First-principles data

Formula & Space group & Case & Functional & Remark & Result \\
\hline
amorphous In-Ga oxide (In:Ga = 1:1) & - & Ga atom (bonded to 4 O and 1 H; to 5 O without the defect; 1.89 Å from the defect) at an O vacancy holding one H (charge -1; as H on metal; the missing O was bonded to 1 In and 2 Ga; nearest metals Ga at 1.9 Å, Ga at 2.0 Å, In at 2.2 Å, In at 3.1 Å and Ga at 3.2 Å) & LAK on r2SCAN geometries & such values missed their lab check; a learned potential made the glass; it may ionize in a larger cell; metals trap two of the electrons, and in HSE06 such forms are almost never as stable as charge +1 & ⁷¹Ga NMR quadrupolar coupling parameter C_Q -19.2 MHz \\
amorphous form of Ga$_{2}$O$_{3}$ & - & O atom (bonded to 3 Ga at 1.86 to 2.09 Å), quenched structure 1, no defects & LAK on r2SCAN geometries & such values missed their lab check; a learned potential made the glass; the sign means little, as η is near 1 & ¹⁷O C_Q -4.54 MHz \\
amorphous oxide with a metal composition of In:Ga:Zn = 1:1:2 & - & O atom (bonded to 1 In and 3 Zn; 3.50 Å from the defect) at interstitial H (charge -1; as a hydroxyl; nearest metals Ga at 2.4 Å, In at 2.7 Å, In at 2.8 Å, Zn at 3.0 Å and In at 3.0 Å) & DFT (r2SCAN) & not checked against measurements; a learned potential made the glass; it may ionize in a larger cell; metals trap two of the electrons, and in HSE06 such forms are almost never as stable as charge +1; includes a lasting rearrangement of the glass; without the cell's charged background, about 0.2 eV higher per unit of positive charge; with the core hole its sign may differ & initial-state O 1s core-level shift (CLS) from the mean O binding energy in the defect-free film 0.47 eV; O 1s binding energy shift in the initial-state approximation, relative to the same atom without the defect 0.10 eV \\
bare W(110) & - & reaction TaCl5 → TaCl4* + Cl* at a full inhibitor layer of (dimethylamino)trimethylsilane (bound by SiMe3(NMe2) → SiC5H14N* + ½ H2; 2.0 per nm²), 1.48 nm² cell & r2SCAN+rVV10 & not checked against measurements; the inhibitors move aside, over an unknown barrier & reaction energy from the separated reactants to the adsorbed products -3.55 eV \\
the gas-phase ion-pair formation e⁻ + Ir(SiH3)(CO)4 → Ir(CO)4⁻ + SiH3⁺ + e⁻ & - & - & ωB97M-V//ωB97X-D3(BJ) & not checked against measurements & thermodynamic threshold energy at 0 K 8.19 eV \\
amorphous oxide with a metal composition of In:Ga:Zn = 1:4:1 & - & O atom (bonded to 1 In and 2 Ga; 3.64 Å from the defect) at interstitial H (charge +1; as a hydroxyl; nearest metals Ga at 2.4 Å, Ga at 2.6 Å, In at 2.6 Å, Ga at 2.8 Å and Ga at 2.9 Å) & DFT (r2SCAN) & such values missed their lab check; a learned potential made the glass; includes a lasting rearrangement of the glass & ¹⁷O C_Q 6.87 MHz; asymmetry parameter of the nuclear quadrupole interaction 0.22 \\
IrF$_{2}$* + H* → IrF* + HF* on Ir(111) & - & - & harmonic transition-state theory on rev-vdW-DF2 & this method missed its lab check on barriers & log10 of the forward rate constant in s⁻¹ at 200 °C, per site at unit coverages 9.6; log10 of the forward rate constant in s⁻¹ at 300 °C, per site at unit coverages 10.0; log10 of the forward rate constant in s⁻¹ at 400 °C, per site at unit coverages 10.3; common logarithm of the rate constant of the back reaction in s⁻¹ per site, at 300 °C and unit coverages 6.9 \\
monoclinic hafnia & P2$_{1}$/c, No. 14 & Cu at the Hf position (CuHf), charge -1, spin 1, about C1 symmetry, nucleus: Hf with 7 O at 2.04 to 2.24 Å, 3.08 Å from the atom with the most spin & hybrid DFT (HSE06) & hardly checked against measurements for such a metal; the ground state is unsure; the isotropic part lacks core polarization & ¹⁷⁷Hf isotropic hyperfine parameter a$_{iso}$ -5.65 MHz; b(¹⁷⁷Hf) in A∥ = a + 2b 0.30 MHz \\
amorphous Al2O3 with 7.2 OH per nm² & - & reaction O-H* + EtI → O-C2H5* + HI (EtI = iodoethane), 1.11 nm² cell, gas at 10 Pa & transition-state theory on HSE06-D3(BJ)//r2SCAN+rVV10 & r2SCAN+rVV10 missed its lab check on sticking probabilities; one patch of a glass that a learned potential made; other bonds change too; the slab has a lower form & common logarithm of the net per-site reaction rate in s⁻¹ at 150 °C, competition from other reactions ignored -1.9; common logarithm of the net per-site reaction rate in s⁻¹ at 250 °C, competition from other reactions ignored -1.7; common logarithm of the net per-site reaction rate in s⁻¹ at 350 °C, competition from other reactions ignored -1.4; common logarithm of the net per-site reaction rate in s⁻¹ at 450 °C, competition from other reactions ignored -1.3 \\
NiSi & Pnma & MnP-type structure, axes b < a < c, in tension along [010], other stresses relaxed & DFT (r2SCAN) & - & strain perpendicular to both the pulling direction and [100] at 12.5% axial extension -7.6 %; strain perpendicular to both the pulling direction and [100] at 15% axial extension -10.3 %; strain perpendicular to both the pulling direction and [100] at 15.8% axial extension -10.9 %; strain perpendicular to both the pulling direction and [100] at 16.6% axial extension -11.7 %; strain perpendicular to both the pulling direction and [100] at 17.5% axial extension -12.8 %; strain perpendicular to both the pulling direction and [100] at 18.1% axial extension -13.5 % \\
reaction 1/2 [RhCl(CO)2]2(g) + 2 AlI3(g) → RhAl(s) + AlClI2(g) + 2 CO(g) + 2 I2(g) & - & - & ωB97M(2) with measured sublimation enthalpies and rev-vdW-DF2's formation energy of the solid & the same calculation in ωB97M-V missed its lab check & Δ$_{r}$H(298 K) 2.15 eV \\
amorphous form of InGaZnO$_{4}$ & - & O atom (bonded to 1 In, 2 Ga and 1 Zn at 1.90 to 2.20 Å), quenched structure 4, no defects & r2SCAN with semicore states & such values missed their lab check; a learned potential made the glass & ¹⁷O C_Q -2.45 MHz \\